DFT (r2SCAN) predicts that tetragonal Pt3Co3Fe2 (P-4m2) (+2.4% uniaxial strain along [001]) has a DOS within ~0.2 eV of E_F of 0.648 states/eV per atom, a spin polarization near E_F of -53.53 % and a maximum local spin moment of 3.292 μ_B. DFT (PBE) gives CoCuInAl (P4mm) a DOS within ~0.2 eV of E_F of 0.331 states/eV per atom, a mean Fermi speed of 6.220 10⁵ m/s, a spin polarization near E_F of -0.73 % and a maximum local spin moment of 0.626 μ_B. PW91 predicts that orthorhombic ordered Zr0.5Hf0.5Si (Pmmm) has a DOS within ~0.2 eV of E_F of 0.448 states/eV per atom and a mean Fermi speed of 4.066 10⁵ m/s. DFT (LDA) predicts that trigonal TiWN2 (P-3m1) has a DOS within ~0.2 eV of E_F of 0.218 states/eV per atom and a mean Fermi speed of 4.032 10⁵ m/s.